Computed values

r2SCAN gives the vacancy–potassium complex (Vac_O–K_Sn) in tetragonal SnO (in the q = +1 charge state) (remark: such values missed their lab check, which had only other elements) an initial-state Sn 3d core-level binding energy shift relative to the pristine crystal for an atom 3.0 Å from the defect center of 0.26 eV, a Sn 3d binding-energy shift from the defect-free crystal in the initial-state approximation (average of 2 atoms 3.1 Å from the defect center) of 0.23 eV, a Sn 3d binding-energy shift from the defect-free crystal in the initial-state approximation (average of 2 atoms 3.8 Å from the defect center) of 0.14 eV, a Sn 3d binding-energy shift from the defect-free crystal in the initial-state approximation (average of 2 atoms 3.9 Å from the defect center) of 0.01 eV, a Sn 3d binding-energy shift from the defect-free crystal in the initial-state approximation (average of 2 atoms 4.7 Å from the defect center) of 0.17 eV and a Sn 3d binding-energy shift from the defect-free crystal in the initial-state approximation (average of 2 atoms 5.4 Å from the defect center) of 0.28 eV.